Simulation summary

cluster of 5 Zn atoms on a single layer of 1T-SnS₂, unreacted adsorbed state; PBEsol (remark: the same calculation in r2SCAN+rVV10 missed its lab check; rests on an intact structure that is metastable against reacting with the surface; the flat form isn't level); energy of the heaped or upright form relative to the flat-lying form: -0.05 eV
substrate-free Hf₀.₅Zr₀.₅O₂ film with a thickness of 8 cation layers, cut parallel to the (001) plane of the polar Pca21 crystal, bulk polarization along c, layer-by-layer Hf/Zr ordering, no adsorbates, face labels follow the as-cut polarization; r2SCAN+rVV10 (remark: not checked against measurements; the film left that phase as it relaxed, and what it became depends on the search); mean cation–O bond length for 4-coordinate O on the negatively polarized surface: 2.24 Å; mean Bader charge qB of oxygen with 4 cation neighbours at the negatively polarised face: -1.37 e
a-Ga₂O₃, H atom (of a hydroxyl; nearest O at 0.968 and 2.08 Å; its O has Ga at 1.86 Å (which has 4 O), Ga at 1.97 Å (5 O)) at interstitial H (charge -1; as a hydroxyl; nearest metals Ga at 2.4 Å, Ga at 2.4 Å, Ga at 2.9 Å, Ga at 3.3 Å and Ga at 3.4 Å); r2SCAN (remark: such values missed their lab check, which had only other elements; a learned potential made the glass; metals trap two of the electrons; includes a lasting rearrangement of the glass); ²H QCC (C_Q): 0.286 MHz; asymmetry ηQ of the quadrupole coupling tensor: 0.08
AbA BcB-stacked Janus bilayer WSSe (Se-W-S/S-W-Se), with +2% biaxial strain applied, stacking notation starts at the bottom, capitals mark anions; rev-vdW-DF2 (remark: not checked against measurements); potential step ΔV (upper minus lower vacuum): -78.5 mV; rigid-layer shear mode frequency: 16.9 cm-1; rigid-layer LBM frequency: 28.5 cm-1; energy splitting of the two highest occupied bands at K: 84 meV; average electrostatic potential at the top-layer atoms relative to the bottom-layer atoms: -78.3 mV
CHCHCC* dissociation to C₂H₂* + C2* on Ni₂Al₃(10-11)-Al; rev-vdW-DF2 (remark: this method missed its lab check); barrier height from the adsorbed reactant to the transition state: 1.27 eV
gaseous Sn(OtBu)2, name: bis(tert-butoxo)tin; G0W0@ωB97X-D3(BJ)//ωB97X-D3(BJ) (remark: not checked against measurements); EB of occupied level 2 (numbered from the HOMO, degenerate levels grouped): 9.5 eV; EB of occupied level 3 (numbered from the HOMO, degenerate levels grouped): 10.0 eV; EB of occupied level 4 (numbered from the HOMO, degenerate levels grouped): 10.1 eV; EB of occupied level 5 (numbered from the HOMO, degenerate levels grouped): 11.1 eV; EB of occupied level 6 (numbered from the HOMO, degenerate levels grouped): 12.1 eV; EB of occupied level 7 (numbered from the HOMO, degenerate levels grouped): 12.4 eV
zinc-blende GaAs (space group F-43m), N on As's site next to Si on As's site, charge -1, Cs symmetry, local vibrational mode: the highest of 6; r2SCAN; KE(defect N)/KE(mode): 0.93; mode KE fraction on one Ga (2.06 Å from defect N): 0.03; angular deviation from ⟨111⟩ of the motion of the nitrogen atom in the defect: 6 °
intermediate complex in the ligand exchange RhHF₅ + SiH₄ → RhH₂F₄ + SiH₃F in the gas phase, quartet, whose only reacting bonds are the old Rh-F and the new Si-F; ωB97M-V//ωB97X-D3(BJ) (remark: not checked against measurements; a species has a lower, rearranged form); enthalpy at 298 K with respect to the infinitely separated reactants: -244.0 kJ mol⁻¹
Cr-doped tetragonal (P42/nmc) HfO₂ with Cr on 12.5% of cation sites and compensating vacancies on 3.12% of O sites, stress-free, Hf₂₈Cr₄O₆₂ SQS supercell, one configuration; r2SCAN (remark: the same calculation in r2SCAN+rVV10 missed its lab check; the tetragonal cell is distorted, and is tetragonal only on average); total energy relative to the ferroelectric orthorhombic phase (Pca21): 1.8 meV per formula unit
lone hafnium atom on a free-standing one-layer 1H-WSe₂ membrane with a small pore of two neighbouring missing Se columns; HSE06+rVV10 on r2SCAN+rVV10 geometries (remark: the same calculation in r2SCAN+rVV10 missed its lab check); energy at the top of the pass-through barrier, relative to the atom far from the sheet: -5.51 eV; energy difference between the penetration transition state and an adatom on the pristine sheet, positive if the transition state is higher: -3.86 eV
Ca-Zr co-doped wurtzite GaN with 16.7% Ca and 16.7% Zr on the cation sites, (0001) film, εxx = εyy = -2%, single SQS cell (Ga₃₂Ca₈Zr₈N₄₈); LDA (remark: not checked against measurements); unit-cell parameter a: 3.259 Å; unit-cell edge c: 5.350 Å
Si(100)-(2×1) slab with one OH at the same end of every dimer in a row and one H at the opposite end, O atom (in CH2O; bonded to C, and to Si of the surface) of reacted HCHO (inserted into a surface Si-Si bond), surface concentration Γ = 0.85 nm⁻²; PBEsol ΔSCF on r2SCAN+rVV10 geometries (remark: the surface is metastable, as it has a lower form; other products may be lower); O 1s binding energy (referenced to the vacuum level of the adsorbate-free surface, calibrated to one measured line): 536.33 eV